Computed values

We ran r²SCAN on the (10-11) surface of La2Rh3Ir (R-3m) (ending in half a plane of Rh over La) and found that its E_surf is 1.59 J m⁻².
When the (111) surface of SnGe7 (P-43m) (ending in 3 Ge over Ge and, on the other side, ending in SnGe3 over Ge) is calculated with r²SCAN, the averaged surface energy E_surf is 1.12 J m⁻² and the isotropic part of the mean tensile surface stress is 0.2 N/m.
We ran r²SCAN on the (110) surface plane of sillenite bismuth silicon oxide (Bi termination above 3 O) and found that its energy of occupied surface states above the valence band maximum is 0.11 eV and its average surface stress (f_xx + f_yy)/2 (positive in tension) is 0.1 N/m.
We ran r2SCAN+rVV10 on the (10-11) surface plane of Bi8Te3 (R-3m) (a half-occupied layer of Te termination above Bi, Bi, Te, Bi, Bi and Bi) and found that its outward relaxation of surface Te atoms relative to the slab center is -0.09 Å.
We ran r²SCAN on the (001) surface plane of M'-type thulium tantalate (a half-occupied layer of O termination above O) and found that its E_surf is 1.35 J m⁻².
We ran r²SCAN on the (311) surface plane of AlCr5Se8 (F-43m) (Cr (out of 3 Cr) termination above 2 Se (out of 3 Se) and Cr) and found that its workfunction is 4.26 eV.
We ran r2SCAN+rVV10 on the (100) surface plane of C12H12Dy2N2O16 (P-1) (H (out of CH2O) termination above CH, H (out of HN), H, H, a half-occupied layer of O, H, N (out of HN), C (out of CH) and C, from the bulk band edges) (remark: 4f levels left out) and found that its valence band maximum below the vacuum level is 5.72 eV.
When an As dopant on a Si site in monoclinic lanthanum oxyorthosilicate is calculated with r2SCAN with HSE06 band edges, the emission FWHM at 300 K for hole capture in charge state -3 is 0.60 eV.
When the (110) surface of SrLaCoO4 (I4mm) (ending in half a plane of O over SrLaCoO2, from the bulk band edges) is calculated with HSE, the conduction band minimum below the vacuum level is 3.70 eV.
We ran r2SCAN with HSE06 band edges on an Al vacancy in La3MgAlS7 (P6_3) (at the chemical potential limit most favorable to the defect) (remark: further charges may be stable) and found that its formation energy (charge -3, Fermi level at VBM) is 7.26 eV.
When a Li dopant on a Ga site next to a Sc dopant on a Ga site in gallium nitride (GaN) is calculated with HSE, the ε(+1/0) − E_v is 0.04 eV, the E_c − ε(+1/0) is 3.15 eV, the ε(0/-1) − E_v is 0.61 eV, the E_c − ε(0/-1) is 2.59 eV, the ε(-1/-2) − E_v is 1.13 eV and the E_c − ε(-1/-2) is 2.07 eV.
We ran r2SCAN+rVV10 with HSE06 band edges on a N dopant on a Te site in YCuTe2 (P3m1) (1b site (1/3, 2/3, 0.75)) and found that its ε(0/-1) − E_v is 0.02 eV and its E_c − ε(0/-1) is 1.10 eV.
When an O vacancy in celestine (strontium sulfate) (8d site (0.08, 0.02, 0.81)) is calculated with r2SCAN with HSE06 band edges, the unpaired electron count at charge +2 is 0.00, the unpaired electron count at charge +1 is 1 and the unpaired electron count at charge 0 is 0.00.
When a Se vacancy in stannite CuZn2GaSe4 (I-42m) is calculated with HSE, the ε(+2/0) − E_v is 0.64 eV and the E_c − ε(+2/0) is 1.16 eV.
We ran PBE0 on an Al dopant on a Zr site next to a F interstitial defect in monoclinic zirconia (remark: Al_Zr–F_i(0) can rearrange into a lower defect; Al_Zr–F_i can rearrange into a lower defect; the host may rearrange around F_i(0); F_i can rearrange into a lower defect) and found that its E_bind (positive means attraction) for Al_{Zr}^× + F_{i}^× -> (Al_{Zr}-F_{i})^× is 2.02 eV.
We ran r2SCAN with HSE06 band edges on S on the Cd site in CdZnS2 (Pmc2_1) (at the chemical potential limit most favorable to the defect) (remark: further charges may be stable) and found that its formation energy for E_F in the middle of the band gap is 1.91 eV.